{"compound": "AgCuGa2Te2Se2", "space_group": "C2", "method": "PBEsol", "Debye temperature derived from elastic moduli [K]": 221.1}